r²SCAN+U gives Mn₂FeO₃ (P2) a calculated least direct gap of 1.79 eV.
r²SCAN+U gives CoTa2O6 (P42/mnm) (remark: without LO-TO splitting) a highest zone-center phonon of 888 cm-1.
r²SCAN, an upper bound predicts that CdZnO2 (Pmc21) has a depth of the polar well of 18.3 meV per atom and a barrier to reversing the polarisation of 18.3 meV per atom.
r2SCAN gives CuAu-ordered CuInS₂ a magnetic moment of 0.00 μB/atom.
r2SCAN predicts that LaRhPdSn₂ (100) (P2₁/m) has a surface energy of 1.09 J/m2.
r²SCAN+U predicts that MgNiO₂ (R3̄m) (temperature: 300) (remark: without scattering by spins) has a lattice thermal conductivity in its best direction at 300 K by the Boltzmann equation in r2SCAN+U of 26.81 W/(m K), a mean lattice thermal conductivity with one isotope of each element at 300 K by the Boltzmann equation in r2SCAN+U of 26.67 W/(m K), a lattice thermal conductivity along a at 300 K by the Boltzmann equation in r2SCAN+U of 26.81 W/(m K), a lattice thermal conductivity along b at 300 K by the Boltzmann equation in r2SCAN+U of 26.81 W/(m K) and a lattice thermal conductivity along c at 300 K by the Boltzmann equation in r2SCAN+U of 21.80 W/(m K).
r2SCAN predicts that NbMo₂Al (P4₁22) has a ratio of the second-greatest to the greatest of the three principal plasma energies of 1, a share of sunlight that a flat surface absorbs of 38 %, a transmittance of daylight through a film 10 nm thick of 16 %, a plasmonic quality −ε1/ε2 at 633 nm of 0.00, a reflectance at 633 nm of 56 % and a contrast of the reflectance between polarisations at 633 nm of 1 points.
r2SCAN predicts that YVO₄ (I4₁/amd) (temperature: 300) has a lattice thermal conductivity along c at 300 K by the Boltzmann equation in r2SCAN of 11.40 W/(m K) and a ratio of the lattice thermal conductivity to the linear expansion at 300 K in r2SCAN of 2.60 MW/m. As measured, YVO4 (I41/amd) has a thermal conductivity of 9.5 W/(m K) (single crystal, along c, undoped, approximate literature average).
HSE06 gives Mg3Zn3Mn2Mo7ON14 (P3m1) a calculated band gap of 1.19 eV.
r2SCAN predicts that half-Heusler VCoSn has a shear modulus of 63 GPa and a Young's modulus of 169 GPa.
r2SCAN gives Gd₂Mn₂Ni₅Cu₃ (100) (Cmcm) a surface energy of 1.82 J/m2.
r2SCAN predicts that GaZr4N3 (P63/mmc) has a density of 7.03 g/cm³, an energy above competing phases of 33 meV/atom, a cohesive energy of 6.61 eV/atom and a states at Fermi level of 0.24 per eV per atom.
r2SCAN gives W3O8 (Cmmm) a least plasma energy over polarisations of 1.06 eV, a ratio of the second-greatest to the greatest of the three principal plasma energies of 0.68, a share of sunlight that a flat surface absorbs of 48 %, a transmittance of daylight through a film 200 nm thick of 3 %, a plasmonic quality −ε1/ε2 at 555 nm of 0.78 and a reflectance at 555 nm of 61 %.
r²SCAN, intrinsic part, bands filled at 300 K predicts that Ta₈WOsSb₂ (Pmm2) has a spin Hall conductivity in r2SCAN with the spin along its own flow of 116 ħ/e S/cm and a spin Hall conductivity in r2SCAN of -1288 ħ/e S/cm.
r²SCAN+rVV10 gives InGeAsS (R3m) a shear modulus of 21 GPa and a Young's modulus of 52 GPa.
r²SCAN+rVV10 gives Cd8Te7Se (F-43m) a volume of 33.8 Å³/atom.
r2SCAN predicts that PdCu₂Te (I4/mmm) has a resistivity at 300 K of 38.9 μΩ cm.
r2SCAN gives CuAl2-type Ta₂Ni (211) (I4/mcm) (NSP calculation) a surface energy of 2.78 J/m2.
r²SCAN+rVV10 gives ordered CaHg₀.₅Cd₀.₅S₂ (R3̄m) a formation energy of -1.41 eV/atom.
r2SCAN gives HgAlSbTe (Pmm2) a formation energy of -0.22 eV/atom.
r2SCAN predicts that Na₃Al₂V₃O₁₂ (Ia3̄d) has a formation energy of -2.72 eV/atom.
r2SCAN gives HfTa2Nb5 (P4/mmm) a magnetic moment of 0.00 μB/atom.
HSE06+D3 predicts that YBiO3 (Pnma) has a volume of 13.7 Å³/atom.
r2SCAN gives Ti₃Be₂Ge₂ (Immm) a formation energy of -0.53 eV/atom.